1. (105) V$_{4}$Zn surface (I4/mmm, No. 139): DFT (r2SCAN) γ$_{surf}$ 2.28 J/m2
2. OsGe (P2$_{1}$3, No. 198): hybrid DFT (HSE06) calculated bandgap energy 0.94 eV
3. (331) fluorite-type YH$_{2}$ surface: DFT (r2SCAN) workfunction 2.03 eV
4. (110) Ti$_{3}$SbN surface (Pm$\bar{3}$m, No. 221): DFT (r2SCAN) γ$_{surf}$ 1.54 J/m2
5. monoclinic GaTe (C2/m): HSE06, with r2SCAN's spin-orbit correction calculated band-gap energy (E$_{g}$) in the PV cell 1.63 eV; vs measured: band gap = 1.8 eV (layered, 0 K)
6. Cs$_{2}$MgH$_{4}$ (I4/mmm, No. 139): diffusion Monte Carlo on cohesion (with LDA's fixed nodes, against r2SCAN) DMC correction to the cohesive energy 0.03 eV per atom
7. MgV$_{2}$O$_{5}$ (Pmmn, No. 59): r2SCAN+U atomic volume 11.6 Å³/atom
8. POBr3 (Pnma): DFT (r2SCAN) electronic part of the relative permittivity at the r²SCAN level 3.03